Calculated properties

formula & symmetry & case & functional & remark & total magnetization of the cell [Bohr magnetons] & maximum site-projected spin moment [Bohr magnetons] \\
\hline
Cd2Sn2GeO8 & P-1 & V substituting for Sn, 1 in 4 & r2SCAN & - & 1 & 1.017 \\
Ga2AlN3 & No. 186 & Vac_N× (next to 4 Ga), supercell of 48 atoms & r2SCAN & doubtful & 0.187 & 0.009 \\